monoclinic AlInN$_{3}$Sc in C2/m / DFT-LDA (remark: doubtful) / direction-averaged hole mass m$_{h}$ (harmonic mean): 0.491 m₀
AlNbO4 in P21/c, at 6 GPa / r2SCAN meta-GGA / direction-averaged hole mass m$_{h}$ (harmonic mean): 1.572 m₀
monoclinic MgO$_{3}$Zn$_{2}$ in Cm, (001) plane strained biaxially by +2% / GGA-PBE / direction-averaged hole mass m$_{h}$ (harmonic mean): 0.671 m₀ / strain-induced change in total energy: 5.882 meV per atom / average in-plane stress (tensile positive): 3.826 GPa
Ti2Si3C5 in P3m1, +2.4% uniaxial strain along [1-100] / DFT-LDA (remark: doubtful) / direction-averaged hole mass m$_{h}$ (harmonic mean): 0.698 m₀
orthorhombic ordered In$_{0.6}$Al$_{0.4}$P in Imm2 / r2SCAN meta-GGA / direction-averaged hole mass m$_{h}$ (harmonic mean): 0.273 m₀
monoclinic CaCdMg$_{2}$Te$_{4}$ in Cm / r2SCAN meta-GGA (remark: doubtful) / direction-averaged hole mass m$_{h}$ (harmonic mean): 0.699 m₀
trigonal AlN$_{3}$Sc$_{2}$ in P-3m1 / DFT-LDA / direction-averaged hole mass m$_{h}$ (harmonic mean): 0.434 m₀
orthorhombic ordered RbTa$_{0.5}$Nb$_{0.5}$O$_{3}$ in Pmm2 / GGA-PBEsol (remark: doubtful) / direction-averaged hole mass m$_{h}$ (harmonic mean): 1.550 m₀
orthorhombic AlB$_{5}$N$_{6}$ in Amm2 / DFT-LDA (remark: doubtful) / direction-averaged hole mass m$_{h}$ (harmonic mean): 1.159 m₀
monoclinic ordered Sn$_{1.5}$Ge$_{0.5}$SiN$_{4}$ in Pm, (100) plane strained biaxially by +0.5% / revPBE+D3(BJ) (remark: doubtful) / direction-averaged hole mass m$_{h}$ (harmonic mean): 2.039 m₀
ScAuF4 in R-3m / mBJ (remark: doubtful) / direction-averaged hole mass m$_{h}$ (harmonic mean): 7.779 m₀
tetragonal O$_{3}$PbZr in P4mm, (100) plane strained biaxially by +1.2% / GGA-PBE (remark: doubtful) / direction-averaged hole mass m$_{h}$ (harmonic mean): 0.578 m₀
monoclinic ordered Sc$_{0.6}$In$_{0.4}$N in C2/m / GGA-PBE (remark: doubtful) / direction-averaged hole mass m$_{h}$ (harmonic mean): 0.790 m₀
cubic BO$_{3}$Y in Pm-3m / SCAN / direction-averaged hole mass m$_{h}$ (harmonic mean): 0.716 m₀
rock-salt SSr in Fm-3m, [001] axis strained uniaxially by +3% / r2SCAN meta-GGA / direction-averaged hole mass m$_{h}$ (harmonic mean): 0.573 m₀ / strain-induced change in total energy: 7.747 meV per atom / uniaxial stress σ (positive in tension): 2.830 GPa
CsLiSO in P3m1 / AM05 (remark: doubtful) / direction-averaged hole mass m$_{h}$ (harmonic mean): 5.221 m₀